| Crystal | Space group | Case | Theory | Remark | Result | experiment |
|---|---|---|---|---|---|---|
| Tl | Fm-3m | - | PBEsol | - | density of states within about 0.2 eV of the Fermi level 0.565 states/eV per atom; mean Fermi velocity 11.21 10⁵ m/s | - |
| HfTiNbN3 | I4mm | - | PBE | - | density of states within about 0.2 eV of the Fermi level 0.356 states/eV per atom | - |
| Ti2GaAl | Cmmm | ε_biax = -0.75% in the (100) plane | r²SCAN | - | density of states within about 0.2 eV of the Fermi level 0.724 states/eV per atom; mean Fermi velocity 3.636 10⁵ m/s | - |
| HfSi2 | I4/mmm | - | SCAN | - | density of states within about 0.2 eV of the Fermi level 0.585 states/eV per atom; mean Fermi velocity 6.156 10⁵ m/s; energy relative to the Cmcm structure 263.3 meV/atom | - |
| TaReS2Te2 | P3m1 | ε_biax = -1.5% in the (0001) plane | r2SCAN+rVV10 | - | density of states within about 0.2 eV of the Fermi level 0.839 states/eV per atom | - |
| Ni2InSb | P21 | - | LDA | - | density of states within about 0.2 eV of the Fermi level 0.488 states/eV per atom | - |
| Co3CdN | Pm-3m | - | revPBE | - | density of states within about 0.2 eV of the Fermi level 0.950 states/eV per atom; spin polarisation near the Fermi level -60.62 %; largest spin moment on one atom 1.163 μB | - |
| PtFe | Pm-3m | - | PBEsol | not the ground state | density of states within about 0.2 eV of the Fermi level 1.397 states/eV per atom; mean Fermi velocity 3.157 10⁵ m/s; spin polarisation near the Fermi level -81.82 %; largest spin moment on one atom 2.969 μB | PtFe (chemically ordered): ordered moment 2.8 μB (for Fe, neutron diffraction) |
| WTaO4 | P-6m2 | - | r²SCAN | - | density of states within about 0.2 eV of the Fermi level 0.489 states/eV per atom | - |
| ScHfCo4 | F-43m | - | PBE | - | density of states within about 0.2 eV of the Fermi level 1.105 states/eV per atom | - |
| NdS | Fm-3m | -1% biaxial strain in the (001) plane | PBEsol | - | density of states within about 0.2 eV of the Fermi level 7.116 states/eV per atom; mean Fermi velocity 0.387 10⁵ m/s; spin polarisation near the Fermi level 96.11 %; largest spin moment on one atom 3.411 μB | - |
| Zr2AlC MAX phase | P63/mmc | ε_biax = -2% in the (0001) plane | LDA | - | density of states within about 0.2 eV of the Fermi level 0.369 states/eV per atom | - |
| NbMoN2 | R-3m | - | PBEsol | - | density of states within about 0.2 eV of the Fermi level 0.632 states/eV per atom; mean Fermi velocity 5.690 10⁵ m/s | - |
| PdPtCo2O4 | C2/m | - | vdW-DF-cx | - | density of states within about 0.2 eV of the Fermi level 0.182 states/eV per atom | - |
| ReSSe | P-3m1 | +2% biaxial strain in the (0001) plane | r2SCAN+D3(BJ) | - | density of states within about 0.2 eV of the Fermi level 0.982 states/eV per atom; mean in-plane stress, positive in tension 1.053 GPa | - |
| ZnGeAs2 | R3m | - | PBEsol | - | density of states within about 0.2 eV of the Fermi level 0.160 states/eV per atom; mean Fermi velocity 4.880 10⁵ m/s; energy relative to the I-42d structure 59.02 meV/atom | - |